According to DFT-PBEsol, Ra₂ZrSnO₆ (Fm3̄m) (-1% (001) biaxial strain) has a softest optical mode frequency at q = 0 (negative if unstable) of 93.48 cm-1, a mean electronic dielectric constant ε_∞ of 4.788, a n_∞ (orientational average) of 2.188 and a signed birefringence (n_ε − n_ω) of 0.000.